Computed values

Calculations on a sheet of GaIn5Se2Te4 with PET-OMat-S (machine-learned potential) yield a formation energy of -0.41 eV per atom.